Task: estimate the r2SCAN+U+rVV10 result for monoclinic VF3·2H2O in P2_1/c, No. 14.
Answer: mean Bader basin volume V_Bader of V 7.8 Å3, mean Bader basin volume V_Bader of O 16.3 Å3, mean Bader basin volume V_Bader of H 1.5 Å3 and mean Bader basin volume V_Bader of F 14.6 Å3

Task: estimate the r2SCAN meta-GGA result for orthorhombic MgNY3 in Pmmm, No. 47.
Answer: mean Bader basin volume V_Bader of Y 22.0 Å3, mean Bader basin volume V_Bader of Mg 36.3 Å3 and mean Bader basin volume V_Bader of N 16.3 Å3

Q: What does r2SCAN meta-GGA give for rhombohedral plutonium monosulfide (PuS) in R-3m, No. 166?
A: The mean Bader basin volume V_Bader of Pu is 20.8 Å3 and the mean Bader basin volume V_Bader of S is 23.5 Å3.

Task: estimate the r2SCAN meta-GGA result for tetragonal B2CaCoFe in I-4m2, No. 119.
Answer: mean Bader basin volume V_Bader of Ca 13.2 Å3, mean Bader basin volume V_Bader of Fe 12.2 Å3, mean Bader basin volume V_Bader of Co 12.5 Å3 and mean Bader basin volume V_Bader of B 12.9 Å3

Task: estimate the r2SCAN meta-GGA result for monoclinic O6Pb4Ti in Cc, No. 9.
Answer: mean Bader basin volume V_Bader of Pb 25.5 Å3, mean Bader basin volume V_Bader of Ti 8.5 Å3 and mean Bader basin volume V_Bader of O 16.5 Å3

Q: What does r2SCAN+rVV10 give for KSn3As3 in Pnma?
A: The mean Bader basin volume V_Bader of K is 22.3 Å3, the mean Bader basin volume V_Bader of Sn is 26.8 Å3 and the mean Bader basin volume V_Bader of As is 33.3 Å3.

Task: estimate the r2SCAN meta-GGA result for rhombohedral S2Sc4Se in R-3m, No. 166.
Answer: mean Bader basin volume V_Bader of Sc 15.2 Å3, mean Bader basin volume V_Bader of Se 27.9 Å3 and mean Bader basin volume V_Bader of S 24.9 Å3

Task: estimate the r2SCAN meta-GGA result for orthorhombic Ga3Hf4Ir in Pmm2, No. 25.
Answer: mean Bader basin volume V_Bader of Hf 15.2 Å3, mean Bader basin volume V_Bader of Ir 25.6 Å3 and mean Bader basin volume V_Bader of Ga 20.4 Å3

Task: estimate the r2SCAN meta-GGA result for TaNbMo4 in Cmmm.
Answer: mean Bader basin volume V_Bader of Ta 15.7 Å3, mean Bader basin volume V_Bader of Nb 14.6 Å3 and mean Bader basin volume V_Bader of Mo 16.9 Å3

Q: What does r2SCAN+rVV10 give for rhombohedral Pu3S8Tl4Zr in R-3m, No. 166?
A: The mean Bader basin volume V_Bader of Tl is 29.6 Å3, the mean Bader basin volume V_Bader of Pu is 20.7 Å3, the mean Bader basin volume V_Bader of Zr is 13.2 Å3 and the mean Bader basin volume V_Bader of S is 27.5 Å3.

Task: estimate the r2SCAN+U result for rhombohedral Cl18KNb6U in R3, No. 146.
Answer: mean Bader basin volume V_Bader of K 23.8 Å3, mean Bader basin volume V_Bader of U 21.9 Å3, mean Bader basin volume V_Bader of Nb 13.8 Å3 and mean Bader basin volume V_Bader of Cl 28.6 Å3

Task: estimate the r2SCAN meta-GGA result for orthorhombic Fe6NbTi5 in Immm, No. 71.
Answer: mean Bader basin volume V_Bader of Ti 10.2 Å3, mean Bader basin volume V_Bader of Nb 14.7 Å3 and mean Bader basin volume V_Bader of Fe 16.5 Å3

Task: estimate the r2SCAN meta-GGA result for orthorhombic Pt3RhY4 in Pmm2, No. 25.
Answer: mean Bader basin volume V_Bader of Y 15.2 Å3, mean Bader basin volume V_Bader of Rh 27.1 Å3 and mean Bader basin volume V_Bader of Pt 29.0 Å3

Task: estimate the r2SCAN meta-GGA result for TlRhMo2O8 in P-3m1.
Answer: mean Bader basin volume V_Bader of Tl 28.3 Å3, mean Bader basin volume V_Bader of Rh 11.3 Å3, mean Bader basin volume V_Bader of Mo 11.7 Å3 and mean Bader basin volume V_Bader of O 16.9 Å3

Q: What does r2SCAN+rVV10 give for monoclinic potassium hexaiodotechnetate(IV) (K2TcI6) in P2_1/c, No. 14?
A: The mean Bader basin volume V_Bader of K is 22.7 Å3, the mean Bader basin volume V_Bader of Tc is 16.0 Å3 and the mean Bader basin volume V_Bader of I is 47.0 Å3.

Task: estimate the r2SCAN meta-GGA result for orthorhombic AsBiNi in Pmn2_1, No. 31.
Answer: mean Bader basin volume V_Bader of Ni 13.2 Å3, mean Bader basin volume V_Bader of Bi 25.1 Å3 and mean Bader basin volume V_Bader of As 21.3 Å3